Task: estimate the binary-encounter-Bethe (BEB) theory on Hartree-Fock orbitals with an ωB97M-V threshold result for gaseous MoOClI (name: chloroiodooxomolybdenum) (remark: not checked against measurements; its ionization threshold is unsure; Hartree-Fock's electronic state may differ from DFT's).
Answer: maximum total electron ionization cross section σ<sub>max</sub> 12.9 Å² and electron energy at the ionization cross section maximum 70 eV

Task: estimate the HSE06 result for H interstitial near the amorphous HfO<sub>2</sub>/amorphous In<sub>2</sub>O<sub>3</sub> interface (within amorphous HfO<sub>2</sub>, 5.4 Å off interface 2, attached to 1 O in charge state q = +1, to 2 Hf in charge state q = -1) (remark: one site in one model).
Answer: total spin magnetization in charge state +1 0.00 Bohr magnetons, H–O bond length, the shortest bond of the H atom, in charge state +1 0.974 Å and atomic charge of H in the intrinsic atomic orbital basis, charge state +1 0.36 e